Calculated properties

trigonal GaAlP2 (P3m1), P3m1 atomic arrangement with 50% mixed pairs by GFN1-xTB (tight binding) => total energy minus that of the P3m1 configuration in which 38% of pairs are unlike -8.198 meV per atom
trigonal HfSSe (P-3m1), P-3m1 atomic arrangement with 12% mixed pairs by DFT-r2SCAN (remark: doubtful: it includes the strain energy of another functional's geometry) => total energy minus that of the P3m1 configuration in which 38% of pairs are unlike 2.474 meV per atom